| formula | system | method | remark | result |
|---|---|---|---|---|
| pristine am-HfO₂ surface | Si atom (in C3H9Si; bonded to 3 C, and to O of the surface) of reacted SiMe3Cl (split into C3H9Si (on O) and Cl (on Hf)), coverage 0.84 per nm² | r2SCAN+rVV10 | one small patch, and a learned potential made the glass; other products may be lower | shortest bond length Si-C 1.85 Å; longest bond length Si-C 1.90 Å; bond length Si-O (to the surface) 1.68 Å; height above the adsorbate-free surface's top heavy atom 1.0 Å |
| clean NiSi(010) (Pnma setting, b the shortest axis) | Si atom (in C3H9Si; bonded to 3 C, and to Si of the surface) of reacted SiMe3(NHSiMe3) (split into C3H9Si (on Si) and C3H10NSi (on Si)), coverage 0.44 per nm² | r2SCAN+rVV10 | the thin slab distorts; the surface is metastable, as it has a lower form; other products may be lower | shortest bond length Si-C 1.87 Å; longest bond length Si-C 1.88 Å; bond length Si-Si (to the surface) 2.37 Å; height above the adsorbate-free surface's top heavy atom 2.5 Å |